DFT results

Crystal; Space group; System; Functional; Average nearest-neighbor outward relaxation at the defect site [Å]; Maximum host-atom displacement Δr_max [Å]
GaIn₂SbAs₂; P3m1; As(Ga) (q = 0) center, 24-atom cell; PBE; 0.090; 0.110
2H delafossite AlCuO₂; -; Cu(Al) (q = 0) center, 32-atom cell; PBEsol; 0.083; 0.083